Computed values

| compound | symmetry | system | method | specific surface energy [J/m²] |
|---|---|---|---|---|
| Ca2Zn2S3Se(11-20) | P3m1, #156 | 4.2 Å thin film | PBE | 0.2 |